DFT results

## LaRu$_3$SiSb (space group P-6m2, hexagonal), +1.6% uniaxial strain along [1-100]
PET-OMAD-S (machine-learned potential) results
V/N: 18.1 Å^3/atom

## GdCdBi2 (space group P6/mmm)
PBE+U results
formation energy: -0.33 eV/atom

## PbCd$_2$S$_2$Se (space group P3m1, trigonal)
PBE0 results
theoretical band gap: 2.45 eV

## GeSi$_3$ (space group R3m, rhombohedral), at 2 GPa
LDA results
V/N: 19.6 Å^3/atom

## KBiHf$_2$O$_6$ (space group Pmm2, orthorhombic)
SevenNet-0 (machine-learned potential) results
V/N: 14.4 Å^3/atom

## TiSi$_2$O$_6$ (space group C2, monoclinic), -1.5% biaxial strain in the (001) plane
r2SCAN+D3(BJ) results
elastic strain energy: 1.354 meV per atom
avg. in-plane stress (+ = tension): -1.035 GPa

## GeBi$_3$SbTe$_7$ (space group P3m1, trigonal)
rev-vdW-DF2 results
formation energy: -0.18 eV/atom

## LiAg$_2$H$_6$ (space group P321, trigonal), +3% biaxial strain in the (10-10) plane
LDA results
DOS within ~0.2 eV of E$_F$: 0.111 states/eV per atom
elastic strain energy: 4.296 meV per atom
avg. in-plane stress (+ = tension): 2.648 GPa

## Bi$_4$SeTe$_5$ (space group Cm, monoclinic)
HSE06@PBE results
remark: doubtful: the step to a band edge, which was taken from another method's bands, may not hold here
theoretical band gap: 0.46 eV

## TaPtNi2Si4 (space group Pm)
PBEsol results
V/N: 13.9 Å^3/atom

## Zr3Sn3N8 (space group Imm2)
PET-MAD-S 1.6 (machine-learned potential) results
lowest Γ-point phonon frequency excluding acoustic modes (imaginary reported as negative): 89.13 cm^-1

## K$_4$Ni$_7$In$_2$ (space group R-3m, rhombohedral)
PBE results
cell length a: 6.071 Å
unit-cell edge length c: 28.41 Å